First-principles data

dissociation of adsorbed CH3 into adsorbed CH2 and H on Ru(10-15)
functional: r²SCAN+rVV10//rev-vdW-DF2
remark: not checked against measurements
reaction energy (each species adsorbed separately): -0.19 eV

bare Mo(110) surface, reaction MoO2Cl2 → MoO2Cl* + Cl* (dissociative adsorption), 1.12 nm² surface cell
functional: rev-vdW-DF2//r²SCAN+rVV10
remark: not checked against measurements; other bonds change too
reaction energy (from the separated reactants to the product): -4.42 eV

a-SiO2 (4.1 OH/nm²), reaction O-H* + Mo(C6H6)2 → O-Mo(C6H6)(C6H6·H)*, 1.45 nm² supercell
functional: rev-vdW-DF2//r²SCAN+rVV10
remark: not checked against measurements; a structure isn't fully relaxed; one patch of a glass that a learned potential made; the slab has a lower form
reaction energy (from the separated reactants to the adsorbed products, with the surface annealed): -0.96 eV